{"compound": "Mg2LaZn4 (100)", "space_group": "I4/mmm", "system": "3.5 Å film", "method": "BEEF-vdW", "remark": "doubtful: it includes the strain energy of another functional's geometry", "γ_surf [J m⁻²]": 0.97}
{"compound": "TiVMoCo", "space_group": "P4mm", "system": "(110) surface, 4.3 Å film", "method": "HSE06", "remark": "doubtful: it includes the strain energy of another functional's geometry", "γ_surf [J m⁻²]": 2.44}
{"compound": "ordered In0.4Al0.6Sb (100)", "space_group": "I-4m2", "system": "6.7 Å film", "method": "HISS", "remark": "doubtful: it includes the strain energy of another functional's geometry", "γ_surf [J m⁻²]": 0.63}
{"compound": "Ir3Rh (100)", "space_group": "I4/mmm", "system": "7.6 Å film", "method": "PBEsol", "γ_surf [J m⁻²]": 3.27}
{"compound": "ZrTiTe3 (010)", "space_group": "P21/m", "system": "7.6 Å film", "method": "PET-MAD-S 1.6 (machine-learned potential)", "γ_surf [J m⁻²]": 0.63}
{"compound": "MnP-type IrSi (010)", "system": "8.1 Å film", "method": "vdW-DF3-opt1", "remark": "doubtful: it includes the strain energy of another functional's geometry", "γ_surf [J m⁻²]": 2.19}
{"compound": "ordered Hg0.5Zn0.5S0.25Te0.75 (010)", "space_group": "Cm", "system": "6.5 Å film", "method": "HSE12", "remark": "doubtful: it includes the strain energy of another functional's geometry", "γ_surf [J m⁻²]": 0.17}
{"compound": "CuZn2Al (100)", "space_group": "I4/mmm", "system": "5.6 Å film", "method": "PET-OMAD-S (machine-learned potential)", "γ_surf [J m⁻²]": 1.21}
{"compound": "Y3PtPd2Sn3 (10-10)", "space_group": "P-62m", "system": "19.3 Å film", "method": "r2SCAN", "γ_surf [J m⁻²]": 1.35}
{"compound": "MgRuIrSn (110)", "space_group": "F-43m", "system": "4.4 Å film", "method": "LDA", "remark": "doubtful: it includes the strain energy of another functional's geometry", "γ_surf [J m⁻²]": 1.91}
{"compound": "SrAu2Al2 (100)", "space_group": "P4/nmm", "system": "4.4 Å film", "method": "N12", "remark": "doubtful: it includes the strain energy of another functional's geometry", "γ_surf [J m⁻²]": 0.99}
{"compound": "B5P2AsSb2", "space_group": "C2", "system": "(100) surface, 15.3 Å film", "method": "r2SCAN", "γ_surf [J m⁻²]": 1.91}
{"compound": "Ga2GeTe (110)", "space_group": "I-42d", "system": "4.2 Å film", "method": "r2SCAN+rVV10", "remark": "doubtful: it includes the strain energy of another functional's geometry", "γ_surf [J m⁻²]": 0.60}
{"compound": "TiNbMoCo (010)", "space_group": "Imm2", "system": "8.5 Å film", "method": "AM05", "remark": "doubtful: it includes the strain energy of another functional's geometry", "γ_surf [J m⁻²]": 2.52}
{"compound": "Ra2AsI (11-20)", "space_group": "R-3m", "system": "7.4 Å film", "method": "PBEsol", "γ_surf [J m⁻²]": 0.54}
{"compound": "MoIr2Al (110)", "space_group": "P4/mmm", "system": "8.0 Å film", "method": "MS-PBEl", "remark": "doubtful: it includes the strain energy of another functional's geometry", "γ_surf [J m⁻²]": 3.04}